- (101) surface of α-cristobalite SiO₂ with a single-silanol density of 4.9 nm⁻², C atom (in C8H18MoN2; bonded to 3 H and C; one of 6 alike) of the adsorbed product of the step O-Mo(NtBu)2(NMe2)* + H → O-Mo(NtBu)2* + HNMe2 (earlier: Mo(NtBu)2(NMe2)2 binds at O-H and loses NMe2 as HNMe2), θ = 0.61 nm⁻²: PBEsol ΔSCF on r2SCAN+rVV10 geometries (remark: not checked against measurements; the product may have lower forms) core-level C 1s binding-energy shift (relative to C bonded to 3 H and C in gaseous Mo(NtBu)2(NMe2)2) 0.15 eV